Simulation summary

Within r2SCAN, a Zn atom (bonded to 4 O; 2.95 Å from the defect) at interstitial H (charge +1; as a hydroxyl; nearest metals Ga at 2.4 Å, Zn at 2.4 Å, Ga at 2.9 Å, Zn at 3.0 Å and In at 3.3 Å) in amorphous In-Ga-Zn oxide (In:Ga:Zn = 2:1:2) (remark: not checked against measurements; a learned potential made the glass; without the cell's charged background, about 0.2 eV higher per unit of positive charge; with the core hole its sign may differ) is found to have a ΔEB(Zn 1s, initial state) with respect to the pristine-film Zn average of 0.60 eV and an initial-state Zn 1s core-level binding energy shift relative to the same atom in the defect-free structure of -0.13 eV.
A Zn atom (bonded to 5 O; 3.71 Å from the defect) at an O vacancy (charge +2; the missing O was bonded to 3 In and 1 Ga; nearest metals Ga at 2.0 Å, In at 2.3 Å, In at 2.4 Å, In at 2.9 Å and In at 3.5 Å) in amorphous oxide with a metal composition of In:Ga:Zn = 10:1:1 was studied in LAK on r2SCAN geometries (remark: such values missed their lab check; a learned potential made the glass; includes a lasting rearrangement of the glass), where its C_Q (e²qQ/h) of ⁶⁷Zn equals 14.1 MHz.
Within rev-vdW-DF2, the band of the Si-O stretch of OH bonded to Si (mixed with the motion of the slab's own bonds; the higher in wavenumber of 2 such; 2 modes per cell) at the reacting site after the step O-SiMe3* + HfCl4 → O-HfCl3* + SiMe3Cl (earlier: SiMe3(NMe2) binds at O-H and loses NMe2 as HNMe2) on hydroxylated (101) face of α-cristobalite SiO2 with 4.9 OH nm⁻² present as single silanols (slab model with a cell area of 1.6 nm²) (remark: such values missed their lab check in r2SCAN+rVV10; the product may have lower forms) is found to have an intensity-weighted band center in the harmonic approximation of 958 cm^-1.
Within r2SCAN+rVV10, a 6-layer stack of MoS2 in AbA BcB AbA CaC AbA BcB stacking (sites lettered from the bottom, anions in capitals) (remark: not checked against measurements) is found to have a share of the VBM partial charge density in layer 6 from the bottom of 2 %, a conduction band minimum at K relative to the top vacuum level of -4.499 eV, a share of the CBM partial charge density in layer 1 from the bottom of 0.00 %, a share of the CBM partial charge density in layer 2 from the bottom of 0.00 %, a share of the CBM partial charge density in layer 3 from the bottom of 0.00 % and a share of the CBM partial charge density in layer 4 from the bottom of 100 %.
Within r2SCAN, AlSb:Be (F-43m, N_Be = 2.7×10²⁰ cm⁻³, 1.56% of Al sites) (non-SOC calculation, ordered array of charge-neutral dopants, undoped r2SCAN+rVV10 cell parameters) (remark: not checked against measurements) is found to have an εv − εF for the undoped host with a jellium background at matched hole concentration of 0.110 eV.
A Mg–Si defect pair (Mg_{Hf}–Si_{Hf}) in monoclinic hafnium oxide (most stable geometry for each charge state) was studied in HSE06 (remark: not checked against measurements), where its ΔE^f (q = -2, EF = Ev, hydrostatic, ΔV/V0 = -1.5%) equals 29 meV, its ΔE^f (q = -2, EF = Ev, hydrostatic, ΔV/V0 = +1.5%) equals -7 meV, its strain-induced shift in formation energy under -2% in-plane biaxial strain on (001), q = -2, EF = E_VBM equals -320 meV, its strain-induced shift in formation energy under +2% in-plane biaxial strain on (001), q = -2, EF = E_VBM equals 157 meV, its formation energy relative to the unstrained crystal at -1% strain under [100] uniaxial stress, charge -2, Fermi energy at the valence band edge equals 11 meV and its formation energy relative to the unstrained crystal at +1% strain under [100] uniaxial stress, charge -2, Fermi energy at the valence band edge equals -9 meV.
F migration by the interstitial mechanism in Mo2C (Pbcn) (in the fastest direction, along [001], under 1 bar of F2, as if the solution stayed dilute and no compound formed) was studied in RPBE + harmonic transition-state theory on rescaled r2SCAN geometries and vibrations (remark: not checked against measurements), where its log₁₀[Φ/(atoms m⁻¹ s⁻¹)] at 100 °C equals -1.9, its log₁₀[Φ/(atoms m⁻¹ s⁻¹)] at 400 °C equals 6.8 and its log₁₀[Φ/(atoms m⁻¹ s⁻¹)] at 800 °C equals 10.9.
Within HSE06 at r2SCAN's lattice, Al on Zn's site next to a vacancy of Te in ZnTe (F-43m) (charge +1, Cs symmetry, local vibrational mode: the 3rd highest of 4) (remark: the structure may be metastable in r2SCAN) is found to have a harmonic vibrational frequency (64-site supercell, single k-point) of 239 cm^-1.
interstitial O near the interface of amorphous HfO2 on monolayer MoS2 (3.7 Å into the amorphous HfO2 from interface 2, bonded to 1 Hf + 1 O at charge +1, bonded to 3 Hf at charge -2) was studied in HSE06+D3(BJ) (remark: one site in one model; a metastable level; the defect moves or rebonds away from this site; not converged with the cell's size; its depth differs with its charge; this method missed its lab check; includes rebonding), where its mass-weighted structural difference between the equilibrium geometries in charge states 0 and -1 equals 23.8 amu^½ Å.
amorphous indium titanium oxide (In:Ti = 5:1 in atomic ratio) with interstitial hydrogen (Δμ = 0 relative to ½H2, EF = CBM, sample 4 with 155 atoms) was studied in HSE06 (relaxed in HSE06) (remark: a learned potential made the glass; not checked against measurements), where its min. E_f over sites (charge state +1) equals -0.72 eV and its formation energy E_f at the most favorable site for charge -1, with the -1 state restricted to the hydride equals 0.53 eV.
Ta at the Ir(111)/α-Al2O3(0001) coincidence interface with Al-terminated α-Al2O3 (0.77 nm² of interface per solute atom, surface cell ratio 3:1, relative rotation 30°, residual Al2O3 strain -1.1% / -1.1%) was studied in RPBE (remark: not checked against measurements; an idealized interface, with no sites tried inside the Al2O3; the cell's two interfaces act on each other across the thin layer), where its segregation energy at the preferred site with respect to the substitutional position in bulk Ir (negative = exothermic) equals -0.46 eV.
the protonolysis reaction Nb(OH)3F2(g) + H2O(g) → Nb(OH)4F(g) + HF(g) was studied in ωB97X-D3(BJ), where its ΔS_rxn at 298 K and 1 bar equals -16.4 J/(mol K) and its ZPE contribution to the enthalpy of reaction equals -2.9 kJ/mol.
An O atom (bonded to 4 Zn; 3.53 Å from the defect) at an O vacancy holding two H (charge 0; as two H on metals; the missing O was bonded to 1 Ga and 3 Zn; nearest metals Ga at 1.7 Å, Zn at 2.2 Å, Zn at 2.4 Å, Zn at 2.5 Å and Zn at 3.3 Å) in amorphous oxide of Ga and Zn in the atomic ratio 1:2 was studied in r2SCAN (remark: such values missed their lab check; a learned potential made the glass; includes a lasting rearrangement of the glass), where its electric quadrupole coupling constant C_Q of the O-17 nucleus equals 3.08 MHz and its asymmetry parameter of the nuclear quadrupole interaction equals 0.35.
The band of the rock of CH3 bonded to N (mixed with the antisymmetric deformation of CH3 bonded to N; the highest in wavenumber of 3 such; 3 modes per cell) at the reacting site after the step Si-H* + Hf(NMe2)4 → Si-Hf(NMe2)3* + HNMe2 on hydrogen-terminated Si-face 4H-SiC(0001) surface (one H on each surface Si) (slab model with a cell area of 1.0 nm²) was studied in PBEsol (remark: not checked against measurements; the product may have lower forms), where its out-of-plane IR intensity per cell equals 7.0 km/mol.
SiH3Cl* → SiH2Cl* + H* on the Si-terminated tetragonal MoSi2(112) surface with 4.0 N(CH3)2/nm² preadsorbed (periodic surface cell of 1.24 square nanometres) was studied in r2SCAN+rVV10//rev-vdW-DF2 (remark: the same calculation in rev-vdW-DF2 missed its lab check on clean surfaces' barriers), where its Ea from the adsorbed reactant equals 0.73 eV, its transition-state energy relative to the separately adsorbed products equals 1.28 eV and its transition-state level on the energy profile, with the gas-phase reactant as zero equals 0.39 eV.
Within LAK on r2SCAN geometries, a Ga atom (bonded to 4 O; 2.92 Å from the defect) at an O vacancy holding one H (charge -1; as H on metal; the missing O was bonded to 1 In, 2 Ga and 1 Zn; nearest metals Zn at 1.9 Å, Ga at 1.9 Å, In at 2.5 Å, Ga at 2.9 Å and Ga at 3.1 Å) in amorphous InGaZnO4 (remark: such values missed their lab check; a learned potential made the glass; it may ionize in a larger cell; metals trap two of the electrons, and in HSE06 such forms are almost never as stable as charge +1; includes a lasting rearrangement of the glass) is found to have a C_Q (e²qQ/h) of ⁷¹Ga of 16.6 MHz.
A Cl–H defect pair (Cl_{O}–H_{i}) in monoclinic zirconia (P21/c) (charge +1, spin 1/2, on the O site with 3 Zr at a mean 2.09 Å, about C1 symmetry, nucleus: Zr with 6 O at 2.11 to 2.27 Å and 1 Cl at 2.44 Å, with the most spin) was studied in PBEsol on HSE06 geometries (remark: this charge is never the stable one), where its Voronoi spin population of the atom equals 0.332 electrons.
Within ωB97M-V/SMD//B3LYP-D4, the third transition state in the aqueous cleavage of the Si-N bond of Si(NH2)3-NHSiH3 (a cluster model of silicon nitride) by HF with H3PO4 (3 further explicit waters, etchant at 1 mol/L, its parts already together, associative path; at this point: Si-O forms and H transfer) is found to have a Wiberg bond index of the Si–N bond to the leaving group of 0.80, a charge of the central Si in Knizia's intrinsic atomic orbital scheme of 1.81 e, an IAO-derived partial atomic charge on the N being displaced of -1.19 e and a Wiberg bond order of the Si–O bond being formed of 0.09.
an intermediate of the gas-phase ligand exchange Ti(CH3)2Cp2 + AlCl3 → Ti(CH3)2CpCl + AlCpCl2 (S = 0, new bonds formed and old bonds not yet broken) was studied in ωB97X-D3(BJ), where its entropy difference ΔS vs. free reactants (298 K, 1 bar) equals -171.6 J/(mol K) and its sum of Hirshfeld atomic charges Σq over the fragment from reactant 1 equals 0.19 e.
Co growth on Co(0001) by thermal ALD, half-cycle A: CoCl2, half-cycle B: Zn(C2H5)2 (doses: 10 Pa for 2 s then 100 Pa for 10 s, with 5 s purges) was studied in a mean-field microkinetic model on rev-vdW-DF2 (worse than guessing on published processes) (remark: this model missed its lab check; growth may be false or begin too cold, as the functionals may put it too far downhill; saturation is unsure, as dense layers rebuild the surface; no growth of Co, with solid C favoured; a gap in growth may be false, as a full layer can jam in the model), where its net growth per cycle (GPC) of Co at 300 °C equals 0.052 atoms/nm².
Within LAK on r2SCAN geometries, an In atom (neighbours O at 2.07, 2.08, 2.16, 2.18, 2.51 and 2.60 Å; nearest metal Zn at 3.01 Å; 6.13 Å from the defect) at an O vacancy holding one H (charge 0; as H on metal; the missing O was bonded to 3 In; nearest metals In at 1.9 Å, In at 2.3 Å, In at 2.8 Å, In at 3.1 Å and Ga at 3.1 Å) in amorphous oxide with a metal composition of In:Ga:Zn = 4:1:1 (remark: a learned potential made the glass; the structure isn't a minimum in HSE06; this form is never the stable one in HSE06) is found to have a s-orbital spin population in the atom's PAW sphere of 0.002 electrons, an atomic p spin population (PAW sphere) of 0.001 electrons and a nd↑ − nd↓ in the atom's PAW sphere of 0.000 electrons.
Within PBEsol, 2-atom zinc cluster on the (100) surface of copper (best structure from the search, no reaction with the substrate) (remark: the same calculation in r2SCAN+rVV10 missed its lab check) is found to have an energy gain per atom on clustering of isolated adatoms (positive if clustering is favorable) of 0.08 eV, a ΔE for detaching one adatom to infinite separation on the surface of 0.15 eV, a formation energy per atom with respect to bulk metal of -0.12 eV and an E_bind per atom, free-atom reference (positive = stable) of 1.71 eV.
InSb:Sn (F-43m, N_Sn = 4.5×10²⁰ cm⁻³, 3.12% of Sb sites) (neutral dopants in a periodic supercell, undoped r2SCAN+rVV10 lattice parameters) was studied in r2SCAN (remark: the same calculation in HSE06 missed its lab check), where its relative spin-orbit correction to the hole conductivity mass (host bands held rigid, equal hole density) equals 25 %.
Within r2SCAN ΔSCF, an O atom (bonded to 2 Zr at 1.99 to 2.15 Å and 1 Ti at 2.09 Å; 3.0 Å from the defect's centre; 1.9 Å into the orthorhombic Hf0.5Zr0.5O2 from the electrode's outer plane that the polarization points towards) at interstitial H (1.8 Å into the orthorhombic Hf0.5Zr0.5O2 from the electrode's outer plane that the polarization points towards) in a stack of orthorhombic Hf0.5Zr0.5O2 thin film between (111)-oriented TiN electrodes (remark: atoms' shifts narrowly missed their lab check; one small model of the interface; the stack's own moments are left out; the oxide's binding energies are probably too high) is found to have an O 1s XPS peak position in binding energy (EF = 0, calibrated to one measured peak) of 530.58 eV.